At the DFT (r2SCAN) level, AgCa2YS4 (P2/m) shows a density of 3.78 g/cm³, an energy above competing phases of 47 meV/atom and a cohesive energy of 4.84 eV/atom.